Crystal	Method	Remark	Result
single Cu adatom on Mo(110) with 0.25 ML Cr substituted into the top layer	PBEsol	the added element's arrangement is assumed	distance to the nearest Mo atom (at the easiest hop's saddle) 2.46 Å; height above the clean surface's outermost atom (at the easiest hop's saddle) 2.02 Å; Bader charge (at the easiest hop's saddle) -0.22 e; magnitude of its Hirshfeld spin moment (at the easiest hop's saddle) 0.00 μB
single Ru atom adsorbed on the pristine β-Mo2N(001) surface	rev-vdW-DF2	-	distance to the nearest Mo atom (at its lowest site) 2.40 Å; height above the clean surface's outermost atom (at its lowest site) 1.33 Å; Bader charge (at its lowest site) -0.49 e; magnitude of its Hirshfeld spin moment (at its lowest site) 0.00 μB